First-principles data

## AgPbAlAs2 (No. 47)
PET-OMat-S (machine-learned potential) results
lowest ω_opt(Γ) (< 0 if imaginary): -30.39 1/cm

## barium aluminum niobate (No. 225)
AM05 results
lowest ω_opt(Γ) (< 0 if imaginary): 139.8 1/cm

## NaLiTa2O6 (No. 123)
SevenNet-0 (machine-learned potential) results
lowest ω_opt(Γ) (< 0 if imaginary): -228.1 1/cm

## B2 AuCd (No. 221), (001)-plane biaxial strain: +2.4%
PBEsol results
remark: doubtful: the k-mesh, or the interpolation on it, may be too coarse
lowest ω_opt(Γ) (< 0 if imaginary): 113.5 1/cm

## InGaAl2Sb4 (No. 156), (0001)-plane biaxial strain: -2%
PBEsol results
lowest ω_opt(Γ) (< 0 if imaginary): 20.98 1/cm

## tetratantalum hafnium pentacarbide (No. 71)
MACE-MPA-0 (machine-learned potential) results
lowest ω_opt(Γ) (< 0 if imaginary): 92.53 1/cm

## PbZnSeTe (No. 160)
PBEsol results
lowest ω_opt(Γ) (< 0 if imaginary): 22.79 1/cm
average ε∞: 9.172
polarization-averaged long-wavelength refractive index: 3.029

## Co3Ni4Cu (P2/m)
EAM (force field) results
lowest ω_opt(Γ) (< 0 if imaginary): 133.5 1/cm

## GaAl2As2Sb (P3m1)
LDA results
lowest ω_opt(Γ) (< 0 if imaginary): 48.05 1/cm

## cubic strontium stannate (No. 221), at p = 5 GPa
PET-OMat-S (machine-learned potential) results
lowest ω_opt(Γ) (< 0 if imaginary): 76.09 1/cm

## GaAlNP (No. 156)
PBEsol results
lowest ω_opt(Γ) (< 0 if imaginary): 110.2 1/cm

## InScSTe2, 2D slab, ε_biax = -1% in plane
PBEsol results
lowest ω_opt(Γ) (< 0 if imaginary): 25.22 1/cm

## Na2PbCuBr6 (No. 225)
PET-OMat-S (machine-learned potential) results
lowest ω_opt(Γ) (< 0 if imaginary): -77.90 1/cm

## yttrium oxytelluride (No. 139)
r2SCAN results
lowest ω_opt(Γ) (< 0 if imaginary): 66.39 1/cm

## Fe5Co3Ni2 (No. 65)
SevenNet-l3i5 (machine-learned potential) results
lowest ω_opt(Γ) (< 0 if imaginary): 105.8 1/cm

## rock-salt HfC (Fm-3m), +1% biaxial strain in the (001) plane, other dimensions held
PBE results
lowest ω_opt(Γ) (< 0 if imaginary): 397.6 1/cm